Calculations on a (010)-oriented Ni2GaAs surface (No. 31) (slab thickness = 10.9 Å) with DFT (PBE) yield a surface energy σ of 1.6 J/m².
Calculations on a film, in (001) orientation, of Ti2Zn (ca. 11 Å thick, outermost titanium exchanged for zirconium) with DFT (PBEsol) yield a computed electronic band gap of 0.0 eV.
Calculations on 2H-SnS2 with PBE+D3(BJ) yield a hole effective mass (harmonic mean over directions) of 0.722 m_e.
Calculations on a neutral Mg vacancy defect (site 2 of 2) in Mg2CdZn2O5 (No. 8) (periodic cell with 30 atoms) with hybrid DFT (HSE06) yield a computed largest energy gap near the Fermi level of 1.825 eV, a computed occupied-unoccupied gap of 0.141 eV, a cell spin magnetic moment of 2 μ_B and a maximum local spin moment of 0.488 μ_B.
With EAM (force field), we obtain for Fe2CoNi (Pmmm) a mean atomic volume of 11 Å³/atom.
Calculations on a sheet of GeTiO3 (R-3) (1 layer) with rev-vdW-DF2 yield a mean NN distance of 1.928 Å, a distance between the outermost atomic planes of 4.111 Å and a cell parameter a of 5.007 Å.
With DFT (PBEsol), we obtain for a (11-20)-oriented HfZrCN surface (No. 160) (slab thickness = 9.7 Å) an electron work function of 3.3 eV.
With DFT (r2SCAN), we obtain for Si6Sn3Ge2C (No. 143) a mean atomic volume of 22 Å³/atom.
With DFT (LDA), we obtain for Mo incorporated on the Ti sublattice in rock-salt TiN (No. 225) (1/16 substitution) a cell parameter a of 4.182 Å, an average bond length at the dopant site (6 nearest neighbors) of 2.132 Å and a per-atom volume change ΔV/V0 of 0.411 %.
With hybrid DFT (HSE06), we obtain for MgCd3O4 (No. 38) a computed minimum direct band gap of 1.710 eV.
With DFT (PBEsol), we obtain for a (110)-oriented B2 RhIn surface (slab thickness = 13.5 Å) a density of states within about 0.2 eV of the Fermi energy of 0.386 states/eV per atom.
With vdW-DF-cx, we obtain for the (11-20) surface of MoN (P63/mmc) (5.7 Å film) a density of states within about 0.2 eV of the Fermi energy of 0.591 states/eV per atom.